{"compound": "TeSe2", "space_group": "C2", "method": "r2SCAN", "remark": "signs depend on the cell's orientation", "second-harmonic coefficient (d22) [pm/V]": 384, "second-harmonic coefficient (d16) [pm/V]": -321, "second-harmonic coefficient (d14) [pm/V]": -77.5, "second-harmonic coefficient (d23) [pm/V]": 29.9}
{"compound": "C4H6O7Sr", "space_group": "P21", "method": "r2SCAN", "remark": "signs depend on the cell's orientation", "second-harmonic coefficient (d16) [pm/V]": 0.44, "second-harmonic coefficient (d22) [pm/V]": -0.25, "second-harmonic coefficient (d14) [pm/V]": 0.16, "second-harmonic coefficient (d23) [pm/V]": -0.10}